ZrCo5 (P6/mmm, No. 191) / HSEsol / computed electronic band gap: 0.00 eV
CsHN2MoO9 (P21/c) / r2SCAN / ΘD (elastic): 144.2 K
C20H20AsF6O4S12 (P-1, No. 2), at 2 GPa / PBEsol+D3 / near-Fermi-level density of states (DOS, window half-width ≈ 0.4 eV): 0.069 states/eV per atom
Ti5Mo4 (P-3m1, No. 164), +1.2% biaxial strain in the (10-10) plane / r2SCAN / unit-cell edge length c: 8.041 Å / ρ: 7.086 g cm⁻³ / mean nearest-neighbour (NN) spacing: 2.548 Å / smallest first-neighbour distance of titanium: 2.538 Å / maximum first-shell bond length around titanium: 3.271 Å / ε⊥ (normal to the (10-10) plane): -1.465 %